rhombohedral Mn4Co8Ga3As [R-3m] / DFT-r2SCAN / mass per unit volume: 8.82 g cm⁻³ / energy relative to competing phases: 0 meV/atom / E_coh: 4.12 eV atom⁻¹ / DOS(EF): 0.48 per eV per atom
chalcopyrite magnesium silicon phosphide / RPBE (remark: −0.33 eV on another face) / hydrogen adsorption energy calculated with the RPBE functional: 0.22 eV
EuGaSn [P63/mmc] / DFT-r2SCAN / enthalpy of formation: -0.67 eV atom⁻¹
orthorhombic Ca2AgGa [Amm2], (0 0 1) facet / DFT-r2SCAN (remark: on the first side of (001), N next to Ca, H to Ca and Ga) / activation barrier Ea for NH3(ads) dissociation calculated with the r2SCAN functional: 0.88 eV / DFT-r2SCAN reaction barrier for NH3 dissociation starting from the free molecule and clean surface: 0.12 eV / NH3 dissociated-state energy with the fragments next to each other (r2SCAN meta-GGA): -1.30 eV / energy of the NH3 dissociation transition state with the r2SCAN functional: 0.12 eV
orthorhombic Ca23MgTi4O32 [Cmmm] / r2SCANh / enthalpy of formation: -3.27 eV atom⁻¹
Ca2ZrO4 [Pbca] / DFT-r2SCAN / mass per unit volume: 4.02 g cm⁻³ / energy relative to competing phases: 43 meV/atom / E_coh: 6.47 eV atom⁻¹
trigonal Mo2Te3Se [P3m1] / DFT-r2SCAN / ε∞ (r2SCAN): 15.11
orthorhombic HoNiGa2 [Cmcm], (0 2 1) facet, spin polarisation off / DFT-r2SCAN / E_surf: 1.49 J/m2